DFT results

Formula  Space group  System  Method  Remark  Result
Hf3S (hafnium sulfide)  I-4  -  DFT-PBEsol  -  near-Fermi-level density of states (DOS, window half-width ≈ 0.4 eV) 0.685 states/eV per atom
Ca2PtGe2  C2/m  neutral Ge vacancy (4-fold site), 30-atom cell  DFT-PBEsol  -  near-Fermi-level density of states (DOS, window half-width ≈ 0.4 eV) 0.448 states/eV per atom
intermetallic Nb6AlSn  Pm-3  -  DFT (LDA)  -  near-Fermi-level density of states (DOS, window half-width ≈ 0.4 eV) 1.203 states/eV per atom
Ti2Ge  I4/mcm  In substituting for Ge, 1 in 8  DFT-HSE06  -  near-Fermi-level density of states (DOS, window half-width ≈ 0.4 eV) 0.403 states/eV per atom
Pt2Si (platinum silicide)  I4/mmm  Bi replacing Pt, 1 in every 32 substituted  vdW-DF3-opt1  -  near-Fermi-level density of states (DOS, window half-width ≈ 0.4 eV) 0.328 states/eV per atom
intermetallic MnCoZn2  P4mm  neutral Zn-on-Mn antisite, 32 atoms/cell  DFT-PBEsol  doubtful: it relaxed to a cell whose proportions differ from the given one's by over 8%  near-Fermi-level density of states (DOS, window half-width ≈ 0.4 eV) 0.620 states/eV per atom; spin polarization around the Fermi energy 5.05 %; M_tot per cell 2.371 Bohr magnetons; largest atomic spin magnetic moment 2.066 Bohr magnetons
Sc5Sb3S  P-31m  -  optB88-vdW  -  near-Fermi-level density of states (DOS, window half-width ≈ 0.4 eV) 0.743 states/eV per atom
Mg15Sb (magnesium antimonide)  P-6m2  neutral Sb-on-Mg antisite (site 2 of 5), 48 atoms/cell  DFT-r2SCAN  -  near-Fermi-level density of states (DOS, window half-width ≈ 0.4 eV) 0.392 states/eV per atom
intermetallic BaSrMg2In6  C222  -  DFT-PBEsol  -  near-Fermi-level density of states (DOS, window half-width ≈ 0.4 eV) 0.312 states/eV per atom; Voigt–Reuss–Hill shear modulus 26.76 GPa; isotropic Young's modulus in the Voigt–Reuss–Hill (VRH) scheme 65.96 GPa; highest Gamma-point phonon wavenumber of the calculated cell 212.6 cm-1; mixing energy relative to SrMgIn3 and BaMgIn3 in the I-4m2 structure 1.895 meV/atom; ν_H 0.232
Hf3CoGe2 (hafnium cobalt germanide)  Pnma  -  DFT-HSE06  -  near-Fermi-level density of states (DOS, window half-width ≈ 0.4 eV) 0.422 states/eV per atom
intermetallic Nb2MoCu  P4/mmm  neutral Nb-on-Cu antisite, 32 atoms/cell  DFT-PBEsol  -  near-Fermi-level density of states (DOS, window half-width ≈ 0.4 eV) 0.762 states/eV per atom
intermetallic MgPtPdAu  Pmmm  neutral Au vacancy defect, 32 atoms/cell  DFT-r2SCAN  -  near-Fermi-level density of states (DOS, window half-width ≈ 0.4 eV) 0.523 states/eV per atom